DFT results

Li₄GaAl₃O₈ [R3̄m] / an optimally tuned hybrid (PBE-based) / tuned share of exact exchange at short range 32.8 % / spread of the Wannier function that it's tuned on 0.88 Å²
Mg₄TeSe₃ [R3̄m] / an optimally tuned hybrid (PBE-based) / tuned share of exact exchange at short range 36.4 % / spread of the Wannier function that it's tuned on 3.03 Å²
WB₆O₁₂ [R3̄] / an optimally tuned hybrid (PBE-based) / tuned share of exact exchange at short range 29.5 % / spread of the Wannier function that it's tuned on 0.98 Å²
CdZnO₂ [Pna2₁] / an optimally tuned hybrid (PBE-based) / tuned share of exact exchange at short range 23.9 % / spread of the Wannier function that it's tuned on 1.67 Å²
Cs₄Rb₂MgV₂PoO₈ [P3̄m1] / an optimally tuned hybrid (PBE-based) / tuned share of exact exchange at short range 46.4 % / spread of the Wannier function that it's tuned on 4.26 Å²
ZnBeO₂ [Pna2₁] / an optimally tuned hybrid (PBE-based) / tuned share of exact exchange at short range 30.8 % / spread of the Wannier function that it's tuned on 0.94 Å²